PbMn2Br6 [C2/m], two-dimensional crystal, layer count 1 by optB86b-vdW+U → magnetic moment 1.11 μB per atom